First-principles data

r2SCAN+rVV10 gives the etch step (*N)2SiF2 + HF(g) → (*N)SiF3 + *NH (HF breaking the Si-N back bond, with a neighbouring group of the surface as the proton's relay; once the site has reacted with 1 HF; the site also has a dative bond to *NH) on non-crystalline Si3N4 with surface concentrations [NH2] = 4.3 nm⁻² and [NH] = 4.3 nm⁻² (at the Si that starts bonded to F at 1.64, F at 1.68, N at 1.86, N at 1.96 and N at 1.97 Å, whose 1.86 Å bond breaks, 1.16 nm² cell) (remark: its edge-sharing tetrahedra may be unusually reactive; one patch of a glass that a learned potential made; one site of one small amorphous model; other bonds change too; the surface is metastable, as it has a lower form) a vibrational zero-point correction to the product energy with respect to the infinitely separated reactants of 0.15 eV.